{"compound": "Mn3Sb", "space_group": "#194", "method": "DFT (r2SCAN)", "E_f [eV/atom]": -0.03}
{"compound": "Fe3NiSi", "space_group": "#160", "method": "DFT (r2SCAN)", "V/N [Å³/atom]": 11.2}